DFT results

Task: estimate the optB88-vdW//rev-vdW-DF2 result for an adlayer of CO on Si/Ti-terminated C54-TiSi2(131) (axes a < b < c) (1.11 nm² cell) (remark: not checked against measurements; the surface itself rearranges; a forced packing, past saturation).
Answer: mean adsorption energy per adsorbate (negative if bound) (14.5 per nm²) -0.70 eV

Task: estimate the r²SCAN+rVV10 result for wurtzite ZnO(10-10) with 6.0 H/nm² adsorbed on the bare surface (cell area 1.34 nm²).
Answer: shift of the vacuum level from the unmodified surface (against the potential deep in the slab) -0.32 eV

Task: estimate the r2SCAN result for tetragonal (P42/nmc) Hf0.5Zr0.5O2 doped with 6.25 at.% Si (cation basis) (polar-phase (001) in-plane lattice, ε∥ = -3%, this phase in its lowest-energy epitaxial orientation, single quasirandom Hf15Zr15Si2O64 supercell) (remark: the same calculation in r2SCAN+rVV10 missed its lab check; the tetragonal cell is distorted, and is tetragonal only on average).
Answer: mean static permittivity (at fixed strain) 25.4, static permittivity normal to the film (at fixed strain, with its fourfold axis along the film's normal) 19.7, lowest principal static permittivity (at fixed strain) 19.5, middle principal static permittivity (at fixed strain) 25.9 and highest principal static permittivity (at fixed strain) 31.0

Task: estimate the scalar-relativistic r²SCAN result for an isolated pair of neutral Ge and In atoms (lowest electronic state found, classical scattering by the repulsive part of the potential, Ge striking In at rest, by laboratory energy) (remark: not checked against measurements).
Answer: nuclear stopping cross section (at 163 eV) 348 eV Å², nuclear stopping cross section (at 490 eV) 677 eV Å² and nuclear stopping cross section (at 1633 eV) 1250 eV Å²

Q: What does rev-vdW-DF2 give for CF3* on O-precovered Rh(111), 6.0 O nm⁻² (A = 1.01 nm²)?
A: The shortest bond from adsorbate C to surface Rh is 2.05 Å and the F-C bond length within the adsorbate is 1.36 Å.

Q: What does r²SCAN on HSE06 geometries give for aluminum-site iron in α-Al2O3 (R-3c, rhombohedral) (charge +1, spin 1, about C1 symmetry, nucleus: O with 1 Fe at 1.87 Å and 3 Al at 1.88 to 2.03 Å, 1.87 Å from the atom with the most spin, the lower in isotropic coupling's size of 2 such) (remark: in a test radical the isotropic part was over 25% off the all-electron value)?
A: The isotropic ¹⁷O hyperfine coupling a is -2.89 MHz and the axial ¹⁷O hyperfine coupling b (A∥ = a + 2b) is 3.69 MHz.

Task: estimate the B2GP-PLYP-D3(BJ)//ωB97X-D3(BJ) result for the gas-phase dissociative electron attachment e⁻ + CuCl(PH3) → Cu(PH3) + Cl⁻ (remark: not checked against measurements).
Answer: thermochemical threshold energy at 0 K 1.52 eV

Task: estimate the r²SCAN+rVV10 result for HF on an unsupported h-BN monolayer (molecularly adsorbed at 0.74 per nm²) (remark: not checked against measurements).
Answer: adsorption energy (negative if bound) -0.22 eV

Task: estimate the r²SCAN with semicore states result for an O atom (bonded to 2 In and 1 Ga at 1.84 to 2.20 Å) (the higher in coupling of 2 such) in amorphous In-Ga-O with In:Ga = 1:1 (pristine, quenched model 2) (remark: such values missed their lab check; a learned potential made the glass).
Answer: quadrupole coupling C_Q of ¹⁷O 6.47 MHz

Task: estimate the r²SCAN+rVV10 result for a surface Ga atom (bonded to 3 N and 2 F; 1.8 Å below the surface's top heavy atom; one of 3 alike) of partially F-terminated GaN(0001) (three F to every four top Ga atoms) (remark: the slab has an unscreened polarization field).
Answer: shortest bond length Ga-N 1.92 Å, longest bond length Ga-N 1.98 Å and bond length Ga-F 2.18 Å

Q: What does PBEsol give for Zr-substituted polar orthorhombic HfO2 (25% of cation sites) with plane-by-plane dopant filling of adjacent cation planes normal to the Pca2_1 c axis (stress-free Hf24Zr8O64 supercell, uniform polarization switching through the Pbcm phase, oxygen passing through the cation planes) (remark: the same calculation in r2SCAN+rVV10 missed its lab check; real films switch at far lower fields)?
A: The intrinsic coercive field from the path's steepest slope (forward) is 17.0 MV/cm and the intrinsic coercive field from the path's steepest slope (backward) is 17.0 MV/cm.

Q: What does r²SCAN ΔSCF on r²SCAN+rVV10 geometries give for a C atom (in C2H5; bonded to 2 H and C, and to 3 Mo of the surface) of the adsorbed product of the step ZnEt2 → ZnEt* + Et* on bare Mo(110) slab (surface concentration Γ = 0.89 nm⁻²) (remark: its lab check passed, but had no case like this; the product may have lower forms)?
A: The core-level C 1s binding energy (from the Fermi level, calibrated to one measured line) is 284.57 eV.

Task: estimate the a collision-limit estimate on CCSD(T)//PBE0-D3(BJ) result for the gas-phase reaction RuI4 → RuI3 + I (remark: not checked against measurements; the program warned about an electronic state).
Answer: log10 of an upper bound on the high-pressure rate constant in s⁻¹ (200 °C) -2.2, log10 of an upper bound on the high-pressure rate constant in s⁻¹ (300 °C) 1.4 and log10 of an upper bound on the high-pressure rate constant in s⁻¹ (400 °C) 4.0

Q: What does r²SCAN with half a core hole give for an O atom (neighbours Zn at 1.91 Å (which has 4 O), Zn at 1.96 Å (5 O), Zn at 1.99 Å (5 O), Zn at 2.07 Å (4 O)) in non-crystalline InGaZnO4 (quenched, defect-free, sample ID 6, 1 eV broadening applied, energy calibrant: measured ZnO peak) (remark: not checked against measurements; a learned potential made the glass)?
A: The peak cross-section of the O K-edge absorption (1st of 3 peaks) is 1.26 Mb, the peak cross-section of the O K-edge absorption (2nd of 3 peaks) is 0.70 Mb and the peak cross-section of the O K-edge absorption (3rd of 3 peaks) is 0.72 Mb.

Task: estimate the r²SCAN with HSE06 band edges result for silicon-site gold in zinc-blende SiC (remark: such peaks were too low in GaN).
Answer: emission peak if radiative (electron capture at charge +1) 1.19 eV

Q: What does ωB97M-V//ωB97X-D3(BJ) give for the gas-phase DEA channel SnH2(CF3) + e⁻ → SnH2⁻ + CF3 (remark: not checked against measurements)?
A: The thermochemical threshold energy at 0 K is 0.58 eV.